Computed values

compound	space group	functional	ħω_p (Drude) [eV]
Ti2Zr2LaBa3N8	Pm	r2SCAN+rVV10, from the optical spectrum	1.65